| crystal | case | functional | remark | log10 of the probability of reaction per gas-surface collision at 250 °C |
|---|---|---|---|---|
| clean TiN(100) surface | reaction Ru(tmm)(CO)3 → Ru(tmm)(CO)2* + CO* (Ru(tmm)(CO)3 = tricarbonyl(trimethylenemethane)ruthenium) at a full inhibitor layer of phenylphosphonic acid (bound by PhPO3H2 → PC6H6O3* + ½ H2; 4.5 per nm²), 1.78 nm² cell, gas at 10 Pa | transition-state theory on rev-vdW-DF2//r²SCAN+rVV10 | not checked against measurements; from a constrained structure, not a true saddle; with estimated vibrations | -47.8 |
| SiOCH, modeled as methylated amorphous SiO2 with 2.8 Si-CH3 and 1.4 OH per nm² | reaction [C2H3O2]* + Ru(PhEt)(Et-chd) → [C2H3O2]Ru(PhEt)* + Et-chd (Ru(PhEt)(Et-chd) = (1-ethyl-1,4-cyclohexadiene)(ethylbenzene)ruthenium) at a full inhibitor layer of acetic acid (bound by AcOH + OH* → C2H3O2* + H2O; 0.7 per nm²), 1.45 nm² cell, gas at 10 Pa | transition-state theory on optB88-vdW//r²SCAN+rVV10 | not checked against measurements; no saddle was found; one patch of a glass that a learned potential made; the products lie above the transition state; the slab may have a lower form; with estimated vibrations | -24.5 |